K5AuAs2 (R-3m) | GGA-PBEsol (remark: without LO-TO splitting) | maximum zone-center phonon frequency (no LO-TO splitting): 197 cm^-1